- an extra La atom in organosilicate glass (SiCOH) with two methyl groups to three Si, charge +2, Fermi level at mid-gap, mean over cells' lowest sites: r2SCAN (remark: not checked against measurements; the glass is a bond-switching model) solution energy (against bulk La) 0.47 eV, solution energy (against a free La atom) -3.46 eV
- TiSi2 (Fddd), La on the Ti site, rich limits from the elemental reference phases or the onset of spontaneous vacancy formation, neglecting secondary compound phases: optB86b-vdW on r2SCAN geometries (remark: not checked against measurements) solution energy (Ti-rich, La from bulk La) 4.26 eV, solution energy (Si-rich, La from bulk La) 2.61 eV
- NiAl (Pm-3m), Ga on the Ni site, rich limits from the elemental reference phases or the onset of spontaneous vacancy formation, neglecting secondary compound phases: r2SCAN (remark: not checked against measurements) solution energy (Ni-rich, Ga from bulk Ga) 1.82 eV, solution energy (Al-rich, Ga from bulk Ga) 0.76 eV
- Al3Sc (Pm-3m), Ir on the Sc site: optB86b-vdW on r2SCAN geometries (remark: not checked against measurements) solution energy (against bulk Ir and bulk Sc) 1.40 eV
- Si30C10O55H30 supercell representing OSG (SiCOH) with 1 terminal methyl per 3 Si, one NO molecule, energetically preferred site in one glass model, centered 2.87 Å from the nearest atom of the unperturbed network, closest approach O–H at 2.79 Å: rev-vdW-DF2 on r2SCAN+rVV10 geometries (remark: not checked against measurements; the glass is a bond-switching model; the search can miss sites where the gas takes an electron or reacts) solution energy (from the free gas, negative if bound) -0.26 eV
- Re (P6_3/mmc), substitutional Co impurity: RPBE on r2SCAN geometries (remark: not checked against measurements) solution energy (against bulk Co) 0.08 eV
- Ru (P6_3/mmc), one nitrogen atom captured by a single vacancy, nitrogen uptake from NH3 with H2 evolution, at a site bordered by 3 Ru, counting the cost of creating the vacancy: r2SCAN (remark: not checked against measurements) solution energy (without zero-point energy) 4.39 eV, solution energy (with zero-point energy) 3.95 eV
- an extra Zn atom in amorphous TiO2, charge +2, Fermi level at mid-gap, mean over cells' lowest sites: PBEsol on r2SCAN geometries (remark: not checked against measurements; a learned potential made the glass) solution energy (against bulk Zn) -2.34 eV, solution energy (against a free Zn atom) -3.93 eV
- TaSi2 (P6_222), Mn on the Ta site, rich limits from the elemental reference phases or the onset of spontaneous vacancy formation, neglecting secondary compound phases: optB86b-vdW on r2SCAN geometries (remark: not checked against measurements) solution energy (Ta-rich, Mn from bulk Mn) 1.29 eV, solution energy (Si-rich, Mn from bulk Mn) -0.07 eV
- WN (Pm-3m), Ru on the W site: PBEsol on r2SCAN geometries (remark: not checked against measurements) solution energy (against bulk Ru and bulk W) 1.45 eV
- interstitially incorporated Sb in amorphous W2N, optimized from starting points in the largest free-volume pockets, avg. over sites: RPBE on r2SCAN geometries (remark: not checked against measurements; a learned potential made the glass; the glass settled further at some sites) solution energy (against bulk Sb) 0.80 eV
- SiO2 glass, one NO molecule, energetically preferred site in one glass model, centered 2.96 Å from the nearest atom of the unperturbed network, closest approach N–O at 2.77 Å: rev-vdW-DF2 on r2SCAN+rVV10 geometries (remark: not checked against measurements; a learned potential made the glass; the search can miss sites where the gas takes an electron or reacts) solution energy (from the free gas, negative if bound) -0.28 eV
- p-OSG (SiCOH) with 2 CH3 per 3 Si (cell composition Si27C18O45H54), one CO2 molecule, energetically preferred site in one glass model, centered 2.71 Å from the nearest atom of the unperturbed network, closest approach O–H at 2.76 Å: r2SCAN+rVV10 (remark: not checked against measurements; the glass is a bond-switching model) solution energy (from the free gas, negative if bound) -0.45 eV, zero-point correction to the solution energy 0.02 eV
- Pd (Fm-3m), H interstitial, most stable site without zero-point energy, H next to 4 Pd, H taken from H2 gas: r2SCAN (remark: run without spin, though r2SCAN would give the crystal moments) solution energy (without zero-point energy) -0.09 eV
- TaN (P-6m2), interstitial Ru: optB86b-vdW on r2SCAN geometries (remark: not checked against measurements) solution energy (against bulk Ru) 11.25 eV
- Ti (P6_3/mmc), O interstitial, energetically preferred site, O with 6 neighboring Ti, referenced to O2 gas: r2SCAN (remark: this method missed its lab check on heats of solution) solution energy (without zero-point energy) -6.05 eV, solution energy (with zero-point energy) -6.02 eV
- Ta4N5 (I4/m), Si on the N site, energetically preferred inequivalent site, rich-limit μ set by the bulk elements or by vacancies forming spontaneously, secondary compounds excluded: RPBE on r2SCAN geometries (remark: not checked against measurements) solution energy (Ta-rich, Si from bulk Si) 2.70 eV, solution energy (N-rich, Si from bulk Si) 4.11 eV
- Si40O40N18C10H14 model of amorphous SiOCN with 11 at.% hydrogen, one CO molecule, energetically preferred site in one glass model, centered 3.03 Å from the nearest atom of the unperturbed network, closest approach O–H at 2.67 Å: PBE0-D3(BJ) on r2SCAN+rVV10 geometries (remark: not checked against measurements; the glass is a bond-switching model; for the intact gas, which may also react with the glass) solution energy (from the free gas, negative if bound) -0.38 eV
- HfO2 glass, one He atom, energetically preferred site in one glass model, centered 2.13 Å from the nearest atom of the unperturbed network, closest approach He–O at 2.24 Å: r2SCAN+rVV10 (remark: not checked against measurements; a learned potential made the glass) solution energy (from the free gas, negative if bound) 0.59 eV, zero-point correction to the solution energy 0.08 eV
- an extra Ru atom in amorphous Nb2O5, charge +3, Fermi level at mid-gap, mean over cells' lowest sites: r2SCAN (remark: not checked against measurements; a learned potential made the glass; the glass settled further in some cells) solution energy (against bulk Ru) -0.30 eV, solution energy (against a free Ru atom) -6.58 eV
- amorphous SiO2 with one OH group per six Si atoms (Si36O75H6 model), one Kr atom, energetically preferred site in one glass model, centered 3.16 Å from the nearest atom of the unperturbed network, closest approach Kr–O at 3.23 Å: r2SCAN+rVV10 (remark: not checked against measurements; the glass is a bond-switching model) solution energy (from the free gas, negative if bound) -0.23 eV, zero-point correction to the solution energy 0.01 eV
- interstitially incorporated Al in amorphous HfO2, q = +3, EF = Eg/2 above the VBM, average of the lowest-energy sites of all cells: r2SCAN+rVV10 on r2SCAN geometries (remark: not checked against measurements; a learned potential made the glass; the glass settled further in some cells) solution energy (against bulk Al) -3.38 eV, solution energy (against a free Al atom) -7.12 eV
- interstitially incorporated Ru in amorphous HfSiO4, q = +3, EF = Eg/2 above the VBM, average of the lowest-energy sites of all cells: DD-PBE0 on r2SCAN geometries (remark: not checked against measurements; a learned potential made the glass) solution energy (against a free Ru atom) -2.31 eV
- TaC (Fm-3m), Al on the C site: PBEsol on r2SCAN geometries (remark: not checked against measurements) solution energy (against bulk Al and diamond) 5.61 eV
- an extra Ga atom in hydrogenated amorphous silicon nitride (SiN:H) with 20% H, charge +1, Fermi level at mid-gap, mean over cells' lowest sites: PBEsol on r2SCAN geometries (remark: not checked against measurements; the glass is a bond-switching model; the guest binds to a flaw of the glass in some cells) solution energy (against bulk Ga) 1.11 eV, solution energy (against a free Ga atom) -1.95 eV
- additional K atom in porous low-k organosilicate (SiCOH) containing two CH3 groups for every three Si, q = +1, EF = Eg/2 above the VBM, average of the lowest-energy sites of all cells: r2SCAN (remark: not checked against measurements; the glass is a bond-switching model) solution energy (against bulk K) -1.73 eV, solution energy (against a free K atom) -2.57 eV
- one excess Co atom in methyl-terminated silicate glass (SiCOH) having 2 methyl groups per 3 Si atoms, q = +2, EF = Eg/2 above the VBM, average of the lowest-energy sites of all cells: HSE06 on r2SCAN geometries (remark: not checked against measurements; the glass is a bond-switching model) solution energy (against a free Co atom) -0.31 eV
- TiC (Fm-3m), B bound to the Ti vacancy, B next to 4 C, host C displaced off the lattice sites, including the vacancy's formation, B taken from α-rhombohedral B, removed Ti referred to the pure element: PBEsol on rescaled r2SCAN geometries (remark: not checked against measurements) solution energy (without zero-point energy) 4.93 eV
- an extra In atom in hydrogenated amorphous silicon, with 10% H, charge +1, Fermi level at mid-gap, mean over cells' lowest sites: HSE06 on r2SCAN geometries (remark: not checked against measurements; a learned potential made the glass) solution energy (against a free In atom) -2.42 eV
- Ta2N (P-31m), Cu on the N site, energetically preferred site among the inequivalent ones: optB86b-vdW on r2SCAN geometries (remark: not checked against measurements) solution energy (against bulk Cu and N2) 6.38 eV
- an extra Al atom in amorphous NbN, relaxed from the largest voids, mean over sites: RPBE on r2SCAN geometries (remark: not checked against measurements; a learned potential made the glass; the glass settled further at some sites) solution energy (against bulk Al) 0.11 eV
- CoSi2 (Fm-3m), Ni interstitial: RPBE on r2SCAN geometries (remark: not checked against measurements; it pushes an atom of Co off its site) solution energy (against bulk Ni) -0.67 eV